Simulation summary

When a (11-20) film of LaAuAs (about 9 Å thick (on the ordered crystal's own axes)) is calculated with rMGGAC, the work function is 4.03 eV.